DFT results

Formula; Space group; System; Method; Remark; Magnetic moment [Bohr magnetons per atom]
Zr2Mn2CGe2; I4/mmm; -; hybrid DFT (HSE06); -; 1.1
Fe2Pd8Ag; -; (100) film, about 13 Å thick (on the ordered crystal's own axes), with Ru for the outermost Fe; OFR2; -; 0.4
Rh4Fe; I4/mmm; -; hybrid DFT (HSE06); not the ground state; 0.9
CsCl-type USb; -; (110) face, thickness t = 10.4 Å; hybrid DFT (HSE06); -; 1.5
Ir2FeMg; Fm-3m; -; rVV10; -; 1.0
CuCo2Ti3; P4/mmm; (110) face, thickness t = 6.3 Å; DFT (LDA); -; 0.0
V2ZrHf2Se10; C2/m; 2D slab, 2 ML; r2SCAN+D3(BJ); -; 0.2
NaCrF6; Fm-3m; -; hybrid DFT (HSE06); -; 0.1